Within r²SCAN, CdPbAs2 in P-4m2 is found to have a density of 6.497 g/cm³, a mean distance to the nearest neighbour of 2.668 Å, a lattice constant a of 4.403 Å, a lattice constant c of 6.189 Å and a mean distance from the Pb site to its 4 nearest neighbours of 2.740 Å. Within r²SCAN, ScZrRh2 in Fm-3m is found to have a density of 8.251 g/cm³, a mean distance to the nearest neighbour of 2.817 Å, a lattice constant a of 6.505 Å and a mean distance from the Rh site to its 8 nearest neighbours of 2.817 Å. Within r²SCAN, LaNi<sub>2</sub>TiZn in I-4m2 is found to have a density of 7.087 g/cm³, a mean distance to the nearest neighbour of 2.598 Å, a lattice constant a of 3.943 Å, a lattice constant c of 11.14 Å and a mean distance from the Ni site to its 5 nearest neighbours of 2.501 Å. As<sub>4</sub>Rh<sub>4</sub>S<sub>3</sub>Se in Cm was studied in r²SCAN, where its density equals 7.131 g/cm³, its mean distance to the nearest neighbour equals 2.368 Å, its lattice constant a equals 9.566 Å, its lattice constant b equals 7.367 Å, its lattice constant c equals 7.531 Å and its β of the conventional cell equals 128.9 °. Within r²SCAN, N<sub>5</sub>Ta<sub>2</sub>Ti<sub>2</sub>V in P-6m2 is found to have a density of 9.668 g/cm³, a mean distance to the nearest neighbour of 2.145 Å, a lattice constant a of 2.888 Å, a lattice constant c of 13.76 Å and a mean distance from the Ti site to its 6 nearest neighbours of 2.152 Å. Within HSE06, MgN<sub>4</sub>Th<sub>2</sub>Zn in Pmm2 is found to have a density of 8.095 g/cm³, a mean distance to the nearest neighbour of 2.241 Å, a lattice constant a of 3.679 Å, a lattice constant b of 4.230 Å, a lattice constant c of 8.039 Å and a mean distance from Mg to its 4 nearest neighbours of 2.202 Å. Within r²SCAN, Au2CdSnTe4 in I-42m is found to have a density of 7.082 g/cm³, a mean distance to the nearest neighbour of 2.759 Å, a lattice constant a of 6.453 Å, a lattice constant c of 12.79 Å and a mean distance from the Sn site to its 4 nearest neighbours of 2.820 Å. MoNV in Imma was studied in r²SCAN, where its density equals 7.974 g/cm³, its mean distance to the nearest neighbour equals 2.024 Å, its lattice constant a equals 4.074 Å, its lattice constant b equals 4.210 Å, its lattice constant c equals 7.814 Å and its mean distance from the V site to its 3 nearest neighbours equals 2.021 Å. I<sub>4</sub>K<sub>2</sub>Pb in C2/m was studied in HSE06, where its density equals 4.153 g/cm³, its mean distance to the nearest neighbour equals 3.347 Å, its lattice constant a equals 15.92 Å, its lattice constant b equals 4.668 Å, its lattice constant c equals 9.994 Å and its β of the conventional cell equals 121.4 °. Within r²SCAN, MgYPdAu in F-43m is found to have a density of 8.768 g/cm³, a mean distance to the nearest neighbour of 2.948 Å, a lattice constant a of 6.808 Å and a mean distance from the Au site to its 8 nearest neighbours of 2.948 Å. Within r²SCAN, Al<sub>7</sub>Ca<sub>2</sub>GaO<sub>14</sub> in P1 is found to have a density of 3.101 g/cm³, a mean distance to the nearest neighbour of 1.798 Å, a lattice constant a of 5.467 Å, a lattice constant b of 7.814 Å, a lattice constant c of 7.861 Å and a mean distance from Ga to its 4 nearest neighbours of 1.845 Å. Se (elemental selenium) in C2/m (at 4 gigapascals) was studied in rVV10, where its density equals 5.600 g/cm³, its mean distance to the nearest neighbour equals 2.647 Å, its shortest distance from Se to its first shell of neighbours equals 2.647 Å, its longest distance from Se to its first shell of neighbours equals 2.647 Å and its change in volume equals -19.04 %. In the lab, Se (hexagonal-rhombohedral, gray, P3121) at ambient pressure shows a density of 4.8 g/cm³. Within r²SCAN, BInSb<sub>2</sub> in R3m is found to have a density of 6.119 g/cm³, a mean distance to the nearest neighbour of 2.539 Å, a lattice constant a of 3.695 Å, a lattice constant c of 50.82 Å and a mean distance from the B site to its 4 nearest neighbours of 2.268 Å. Within r²SCAN, IrRh<sub>2</sub>W in Cmcm is found to have a density of 17.04 g/cm³, a mean distance to the nearest neighbour of 2.683 Å, a lattice constant a of 5.468 Å, a lattice constant b of 9.509 Å, a lattice constant c of 4.362 Å and a mean distance from Ir to its 12 nearest neighbours of 2.717 Å. AtTe in P-1 was studied in r²SCAN+D3(BJ), where its density equals 5.821 g/cm³, its mean distance to the nearest neighbour equals 2.939 Å, its lattice constant a equals 4.458 Å, its lattice constant b equals 6.636 Å, its lattice constant c equals 7.411 Å and its mean distance from the Te site to its first shell of neighbours equals 2.776 Å. Within r²SCAN, Ag2ZnSn in I-4m2 is found to have a density of 8.967 g/cm³, a mean distance to the nearest neighbour of 2.959 Å, a lattice constant a of 4.185 Å, a lattice constant c of 8.454 Å and a mean distance from the Sn site to its 12 nearest neighbours of 2.969 Å. Al<sub>2</sub>CY<sub>6</sub> in Fm-3m was studied in r²SCAN, where its density equals 4.356 g/cm³, its mean distance to the nearest neighbour equals 2.618 Å, its lattice constant a equals 9.705 Å and its mean distance from the C site to its 6 nearest neighbours equals 2.385 Å. Within r²SCAN, Hg<sub>2</sub>S<sub>5</sub>Sn<sub>2</sub>Zn in R3m is found to have a density of 5.177 g/cm³, a mean distance to the nearest neighbour of 2.525 Å, a lattice constant a of 4.037 Å, a lattice constant c of 58.91 Å and a mean distance from the Sn site to its 4 nearest neighbours of 2.871 Å. Within r²SCAN, Au<sub>2</sub>ScSn in I4/mmm is found to have a density of 11.81 g/cm³, a mean distance to the nearest neighbour of 2.943 Å, a lattice constant a of 4.741 Å, a lattice constant c of 6.976 Å and a mean distance from the Au site to its 12 nearest neighbours of 3.079 Å. BaIr in R-3m (at 6 GPa) was studied in r²SCAN, where its density equals 10.46 g/cm³, its mean distance to the nearest neighbour equals 2.861 Å, its shortest distance from Ir to its first shell of neighbours equals 2.558 Å, its longest distance from Ir to its first shell of neighbours equals 2.558 Å and its change in volume equals -28.72 %. Within r²SCAN, AuCu<sub>2</sub>Pt<sub>2</sub> in C2/m is found to have a density of 16.52 g/cm³, a mean distance to the nearest neighbour of 2.643 Å, a lattice constant a of 8.413 Å, a lattice constant b of 3.916 Å, a lattice constant c of 5.891 Å and a β of the conventional cell of 132.3 °. BaInGe in C2/m was studied in r²SCAN, where its density equals 6.026 g/cm³, its mean distance to the nearest neighbour equals 2.958 Å, its lattice constant a equals 11.86 Å, its lattice constant b equals 4.527 Å, its lattice constant c equals 7.995 Å and its β of the conventional cell equals 123.5 °. Si3GeO8 in P2 was studied in r²SCAN, where its density equals 4.923 g/cm³, its mean distance to the nearest neighbour equals 1.770 Å, its lattice constant a equals 4.132 Å, its lattice constant b equals 5.106 Å, its lattice constant c equals 4.555 Å and its β of the conventional cell equals 90.65 °. Within r²SCAN, monoclinic LuY<sub>2</sub>La<sub>3</sub>Sb<sub>3</sub>As<sub>3</sub> in Cm is found to have a density of 6.391 g/cm³, a mean distance to the nearest neighbour of 3.013 Å, a lattice constant a of 7.551 Å, a lattice constant b of 13.08 Å, a lattice constant c of 7.583 Å and a β of the conventional cell of 109.4 °. Within r²SCAN, Lu4Ti2MgZnN2 in I4/mmm is found to have a density of 8.387 g/cm³, a mean distance to the nearest neighbour of 2.388 Å, a lattice constant a of 6.603 Å, a lattice constant c of 8.295 Å and a mean distance from the Lu site to its 2 nearest neighbours of 2.335 Å. Within r²SCAN, half-Heusler BiHfRh is found to have a density of 12.55 g/cm³, a mean distance to the nearest neighbour of 2.762 Å, a lattice constant a of 6.379 Å and a mean distance from the Bi site to its 4 nearest neighbours of 2.762 Å. CaMg<sub>2</sub>O<sub>6</sub>W in R3 was studied in r²SCAN, where its density equals 5.326 g/cm³, its mean distance to the nearest neighbour equals 1.980 Å, its lattice constant a equals 5.282 Å, its lattice constant c equals 14.27 Å and its mean distance from Mg to its 3 nearest neighbours equals 2.045 Å. Within r²SCAN, Ge<sub>4</sub>Hf<sub>3</sub>Zr in Cm is found to have a density of 10.42 g/cm³, a mean distance to the nearest neighbour of 2.664 Å, a lattice constant a of 7.540 Å, a lattice constant b of 7.721 Å, a lattice constant c of 5.365 Å and a β of the conventional cell of 110.5 °. CdCu<sub>2</sub>O<sub>3</sub> in Pmmn was studied in r²SCAN, where its density equals 6.750 g/cm³, its mean distance to the nearest neighbour equals 1.939 Å, its lattice constant a equals 3.989 Å, its lattice constant b equals 9.892 Å and its mean distance from Cd to its 6 nearest neighbours equals 2.369 Å. S<sub>3</sub>Sn<sub>2</sub>Te in C2/m was studied in r²SCAN+D3(BJ), where its density equals 4.818 g/cm³, its mean distance to the nearest neighbour equals 2.607 Å, its lattice constant b equals 3.794 Å, its lattice constant c equals 12.94 Å, its β of the conventional cell equals 126.3 ° and its mean distance from Te to its 3 nearest neighbours equals 2.880 Å. YVO<sub>4</sub> (yttrium vanadate) in Cmcm was studied in r²SCAN, where its density equals 3.784 g/cm³, its mean distance to the nearest neighbour equals 1.794 Å, its lattice constant a equals 5.781 Å, its lattice constant b equals 8.639 Å, its lattice constant c equals 7.165 Å and its shortest distance from V to another atom equals 1.668 Å. In the lab, YVO4 (I41/amd) shows a density of 4.22 g/cm³ (298 K). Within r²SCAN, Co<sub>6</sub>TaV in Cmmm (remark: doubtful) is found to have a density of 10.41 g/cm³, a mean distance to the nearest neighbour of 2.481 Å, a lattice constant a of 5.067 Å, a lattice constant b of 7.255 Å, a lattice constant c of 5.080 Å and a mean distance from the Co site to its 12 nearest neighbours of 2.546 Å.